r²SCAN+rVV10 predicts that the reaction O-P(NMe2)2* + H2O → O-P(NMe2)(OH)* + HNMe2 (co-reactant's ligand exchange; following O-H* + P(NMe2)3 → O-P(NMe2)2* + HNMe2; the grafted P is bonded to one O of the surface) on (101) surface of α-cristobalite SiO$_{2}$ with 4.9 Q³ silanols per nm² (computational cell spanning 1.63 nm^2) has a highest occupied level of the slab relative to the vacuum level after the reaction and removal of any gaseous product of -6.18 eV, a lowest unoccupied eigenvalue of the final-state slab (E$_{vac}$ = 0, any gas-phase product removed) of -1.04 eV and a change in outward dipole moment per cell from the pre-reaction to the post-reaction surface (any gaseous product removed) of -0.07 e Å.